DFT results

revPBE run on ordered KBr0.25Cl0.75 in Im-3m (remark: doubtful: it includes the strain energy of another functional's geometry) finished: mixing energy relative to KCl and KBr in the Pm-3m structure = 5.411 meV per atom
r2SCAN+D4 run on ordered KBr0.5Cl0.5 in P4/mmm finished: mixing energy relative to KCl and KBr in the Pm-3m structure = 10.33 meV per atom